NpAc3Rb3S8 (space group No. 166) by r2SCAN+rVV10 → electrons per atom (filled shells, Np 5f) 3.9, band centre from the valence band top (filled shells, Np 5f) -0.67 eV, electrons per atom (filled shells, S 3p) 4.8, band centre from the valence band top (filled shells, S 3p) -1.68 eV